[PBEsol] Sr3CaCd4P6 [Cm]: calculated band gap = 0.36 eV
[PBEsol] Sr3LaMgIn3 [R3m]: calculated band gap = 0.00 eV
[rev-vdW-DF2] Zr6GaBi2 [P-62m]: calculated band gap = 0.00 eV
[HSE06] ZrInSn [Cmcm]: calculated band gap = 0.00 eV
[r²SCAN+SOC] Zr4V8W4C5N3 [Fmm2]: calculated band gap = 0.00 eV
[HSE06] Nb2Mn3Ge [P63/mmc]: calculated band gap = 0.00 eV
[PBEsol] SnSi4C2Ge3 (100) [Imm2], 5.2 Å film: calculated band gap = 0.00 eV
[PBEsol] MoGeO4 (110) [I41md], 6.8 Å film: calculated band gap = 0.56 eV
[PBE0] Sn2PtS4Se2 [Cm]: calculated band gap = 2.59 eV
[HSEsol] Pt5Cu (110) [C2/m], 5.3 Å film: calculated band gap = 0.00 eV
[HSEsol] lithium indium selenide [R-3m]: calculated band gap = 1.53 eV [measured: LiInSe2 (Pna21): band gap 2.83 eV (298 K)]
[PBEsol] Nb4Co3Rh [Fmm2]: calculated band gap = 0.00 eV
[PBEsol+DMFT] MnFeGe (010) [Pmmn], 5.7 Å film: calculated band gap = 0.00 eV
[HSE06] SrMg2Rh [R3m]: calculated band gap = 0.00 eV
[PBEsol] Y6In2N (111) [Fm-3m], 11.1 Å film: calculated band gap = 0.00 eV
[PBEsol] LaY3Ag2 [P4/mmm]: calculated band gap = 0.00 eV